Computed values

NbMoS2Se2 (space group P-6m2), neutral Mo vacancy, 24-atom cell, from the pure elements
functional: LDA
remark: doubtful: it includes the strain energy of another functional's geometry
defect formation energy: 5.06 eV